1. RbKBa$_5$Nb$_8$O$_{26}$ (space group P4/mmm): r²SCAN density 5.08 g/cm^3, E$_{hull}$ (compound itself excluded from the hull) 37 meV per atom, cohesive energy 6.37 eV per atom
2. Mg$_6$IrV$_{11}$O$_{36}$ (space group Cm), no spin: r²SCAN density 4.05 g/cm^3, cohesive energy 5.68 eV per atom
3. TaNbC (space group Pnma): r²SCAN density 11.37 g/cm^3, E$_{hull}$ (compound itself excluded from the hull) -10 meV per atom, cohesive energy 7.99 eV per atom, DOS(E$_F$) 0.19 per eV per atom
4. MgRu$_2$Ge$_2$ (space group I4/mmm): r²SCAN density 8.42 g/cm^3, cohesive energy 4.70 eV per atom, DOS(E$_F$) 0.069 per eV per atom